First-principles data

DFT-PBEsol gives Ni₃CoFe₂B₆ (No. 38) ((010) in-plane biaxial strain of -2.25%) a density of states within about 0.4 eV of the Fermi level of 0.503 states/eV per atom, a spin polarisation near the Fermi level of -12.97 %, a largest spin moment on one atom of 0.917 μB, an energy relative to the unstrained cell of 10.31 meV/atom and a mean in-plane stress, positive in tension of -9.323 GPa. PBE+D3(BJ) predicts that Ta2Mo2S5Se3 (Pm) (+1% biaxial strain in the (001) plane) (remark: doubtful) has a density of states within about 0.4 eV of the Fermi level of 0.452 states/eV per atom. DFT-r2SCAN gives ScBAs₂ (No. 8) a density of states within about 0.4 eV of the Fermi level of 0.222 states/eV per atom. AM05 predicts that Ru2Cu5Al5 (R3) (+2% biaxial strain in the (0001) plane, other dimensions held) has a density of states within about 0.4 eV of the Fermi level of 0.450 states/eV per atom. SCAN gives W3MoGe3Si5 (Cm) a density of states within about 0.4 eV of the Fermi level of 0.138 states/eV per atom. DFT-PBE gives ordered Ta₀.₆₂₅Nb₀.₃₇₅C (No. 160) a density of states within about 0.4 eV of the Fermi level of 0.342 states/eV per atom. r2SCAN+rVV10 predicts that Al₄Ga₂N₃Sb₃ (No. 156) (under 0.5 GPa) has a density of states within about 0.4 eV of the Fermi level of 0.265 states/eV per atom. DFT (LDA) gives CuTe (No. 186) a density of states within about 0.4 eV of the Fermi level of 0.676 states/eV per atom. DFT (LDA) predicts that Mn₂Sc (No. 194) has a density of states within about 0.4 eV of the Fermi level of 1.122 states/eV per atom. SCAN predicts that Mo₃TiSe₄Te₄ (No. 156) ((0001) in-plane biaxial strain of +2%) has a density of states within about 0.4 eV of the Fermi level of 0.278 states/eV per atom. DFT (LDA) predicts that Zr4Ti3N7 (C2/m) has a density of states within about 0.4 eV of the Fermi level of 0.365 states/eV per atom. DFT-r2SCAN gives Ti6CN5 (P2/m) (+3% uniaxial strain along [010], other dimensions held) (remark: doubtful: the average over energy may be far from the value at the Fermi level itself, and can even change the other way) a density of states within about 0.4 eV of the Fermi level of 0.401 states/eV per atom. DFT-r2SCAN predicts that RuHfSr₂O₆ (No. 127) ((001) in-plane biaxial strain of -1%) has a density of states within about 0.4 eV of the Fermi level of 0.351 states/eV per atom, an energy relative to the unstrained cell of 3.001 meV/atom and a mean in-plane stress, positive in tension of -3.727 GPa. DFT-PBE gives AlNbC2 (P3m1) a density of states within about 0.4 eV of the Fermi level of 0.162 states/eV per atom. vdW-DF-C09 predicts that ReMoW₂S₈ (No. 187) has a density of states within about 0.4 eV of the Fermi level of 0.252 states/eV per atom. WC gives NbWAl10 (P312) (+1.5% biaxial strain in the (0001) plane) (remark: doubtful) a density of states within about 0.4 eV of the Fermi level of 0.318 states/eV per atom.